Computed values

We ran PBEsol on ordered Al$_{0.25}$In$_{0.5}$Ga$_{0.25}$As in P$\bar{4}$2m and found that its formation energy from the elements is -0.3 eV/atom.

When Hf$_3$SeS$_5$ in P31m is calculated with LDA (remark: doubtful: it includes the strain energy of another functional's geometry), the formation energy from the elements is -1.6 eV/atom.

We ran r²SCAN on PdCoSi$_2$ in P2$_1$ (remark: doubtful: it includes the strain energy of another functional's geometry) and found that its formation energy from the elements is -0.3 eV/atom.

When calcium nitride fluoride in R$\bar{3}$m is calculated with SevenNet-0 (machine-learned potential), the formation energy from the elements is -2.1 eV/atom.

We ran r2SCAN+D4 on In6P4SbAs in C222 (remark: doubtful: it includes the strain energy of another functional's geometry) and found that its formation energy from the elements is -0.3 eV/atom.

We ran LAK on FeB2 in Pnma (remark: doubtful: it includes the strain energy of another functional's geometry) and found that its formation energy from the elements is 0.1 eV/atom.

When Tl3AsSe3 in R3m is calculated with r²SCAN, the formation energy from the elements is -0.4 eV/atom.

We ran PBEsol on Si$_2$CGe in P3m1 and found that its formation energy from the elements is 0.3 eV/atom.

We ran MACE-MPA-0 (machine-learned potential) on hafnium tetrachloride in P2/c (remark: doubtful: it includes the strain energy of another functional's geometry) and found that its formation energy from the elements is -2.0 eV/atom. As measured, it has a formation enthalpy of -991 kJ/mol.

When Mo$_3$TaN$_4$ in P$\bar{6}$m2 is calculated with PBEsol, the formation energy from the elements is -0.8 eV/atom.

When TiSnSSe3 in Pm is calculated with PBE+D3(BJ), the formation energy from the elements is -0.7 eV/atom.

When Ni$_2$PtCoSi$_4$ in P2$_1$/m is calculated with SevenNet-0 (machine-learned potential), the formation energy from the elements is -0.6 eV/atom.